First-principles data

Compound; Space group; Case; Functional; Remark; Result
Mg2N2O7; C2/m; -; MACE-MPA-0+D3(BJ) (machine-learned potential); -; lowest zone-center optical phonon frequency (negative if imaginary) -600.7 cm^-1
Sb2O2BrI; P4mm; -; LDA; doubtful; hole eff. mass (directional harmonic avg.) 0.565 m₀
bismuth aluminum oxide (BiAlO3); R3m; +1.5% biaxial strain in the (0001) plane; PBE0@PBE; -; computed direct band gap 4.830 eV
Y3NiB7; Cmcm; -; PBE; -; ΔE_f -0.52 eV/atom